Computed values

compound; system; theory; remark; ΔG‡ at 80 °C (maximum rise in G from the reactants or any prior minimum) [kJ/mol]; decadic logarithm of the Eyring–Polanyi rate per bond in s⁻¹ at 80 °C with etchant at 1 mol dm⁻³
the aqueous cleavage of the Ge-Si bond of Ge(SiH3)3-SiH3 (a cluster model of SiGe) by OH⁻; 3 further explicit waters, etchant at 1 mol/L, direct path with no adduct; ωB97M-V/SMD//B3LYP-D4; "this method missed its lab check; the change with temperature is unreliable; ωB97M-V's barriers for Ge and SiGe are far above those from measured etch rates"; 143.4; -8.3